According to a mean-field microkinetic model on rev-vdW-DF2 (worse than guessing on published processes), thermal ALD of TiSi2 on Si-terminated C54-TiSi2(111) from Ti(N(CH3)2)3Cp, then SiH2Cl2 (doses: 10 Pa for 2 s then 100 Pa for 10 s, with 5 s purges) (remark: this model missed its lab check; the model has no sink for the precursor's carbon, so any that stays limits growth; saturation is unsure, as dense layers rebuild the surface; no growth of TiSi2, with solid SiC favoured; that may be false, as this functional puts deposition too far uphill) has a net growth per cycle (GPC) of Si at 400 °C of 0.00 atoms/nm² and a net growth per cycle (GPC) of Ti at 400 °C of 0.00 atoms/nm².

At the a mean-field microkinetic model on optB88-vdW//rev-vdW-DF2 (worse than guessing on published processes) level, the thermal ALD process for WSi2 with W(CH3)6 as the first precursor and SiH4 as the second reactant on Si-terminated tetragonal WSi2(112) (doses: 10 Pa for 2 s then 100 Pa for 10 s, with 5 s purges) (remark: this model missed its lab check; growth from the precursor alone may be false; the model has no sink for the precursor's carbon, so any that stays limits growth; saturation is unsure, as dense layers rebuild the surface; self-limited growth, with solid C favoured; the precursor alone deposits more if its residues can form a compound) shows a net growth per cycle (GPC) of Si at 300 °C of 0.51 atoms/nm², a net growth per cycle (GPC) of W at 300 °C of 0.25 atoms/nm², a net growth per cycle (GPC) of Si at 400 °C of 1.8 atoms/nm² and a net growth per cycle (GPC) of W at 400 °C of 0.89 atoms/nm².

At the a mean-field microkinetic model on r²SCAN+rVV10//rev-vdW-DF2 (worse than guessing on published processes) level, thermal ALD of TaSi2 on Si-terminated TaSi2(10-12) from Ta(CH3)3Cl2, then SiH3N(CH3)2 (doses: 10 Pa for 2 s then 100 Pa for 10 s, with 5 s purges) (remark: this model missed its lab check; the model has no sink for the precursor's carbon, so any that stays limits growth; saturation is unsure, as dense layers rebuild the surface; no growth of TaSi2, with solid TaC favoured; that may be false, as this functional puts deposition too far uphill) shows a net growth per cycle (GPC) of Si at 100 °C of 0.00 atoms/nm² and a net growth per cycle (GPC) of Ta at 100 °C of 0.00 atoms/nm².

According to a mean-field microkinetic model on rev-vdW-DF2 (worse than guessing on published processes), thermal ALD of TiSi on Si-terminated TiSi(210) (axes b < c < a) from TiCl4, then SiH4, then H2 (doses: 10 Pa for 2 s then 100 Pa for 10 s then 100 Pa for 10 s, with 5 s purges) (remark: this model missed its lab check; some by-products' volatility is assumed; self-limited growth, off the film's composition) has a net growth per cycle (GPC) of Si at 400 °C of 0.91 atoms/nm² and a net growth per cycle (GPC) of Ti at 400 °C of 0.46 atoms/nm².